When a Ga dangling bond (backed by three N) with added NH2 near the interface of HfO2 on GaN(0001) (0.7 Å into the GaN from interface 1, the Ga face, (0001), of GaN against HfO2) is calculated with HISS (remark: one site in one model; the site was built around H, so may be tight; a lower structure may be missing; its depth differs with its charge; not checked against measurements), the NH2-radical binding energy (bound if >0), q = +1 before and after binding is 1.51 eV.
We ran r2SCAN on an As dangling bond (backed by one As, one Ga and one In) with added NH2 near the interface of Al2O3 on As-terminated In0.5Ga0.5As(001) (1.3 Å into the In0.5Ga0.5As from interface 2, the lower As-terminated (001) face of In0.5Ga0.5As against Al2O3) (remark: one site in one model; the site was built around H, so may be tight; a lower structure may be missing; the passivant also bonds to other atoms; its depth differs with its charge; not checked against measurements) and found that its ΔE_b (positive if bound) relative to a free NH2 radical for E_F = E_VBM(In0.5Ga0.5As) is 2.63 eV, its E_b relative to an isolated NH2 radical (positive if bound), E_F at midgap of In0.5Ga0.5As is 2.53 eV and its E_bind (> 0 for bound) with respect to free NH2•, E_F at CBM(In0.5Ga0.5As) is 2.44 eV.